With GGA-PBEsol, we obtain for monoclinic Sn$_{3}$SiO$_{8}$ [P2, #3] a volume of 10.8 Å³/atom.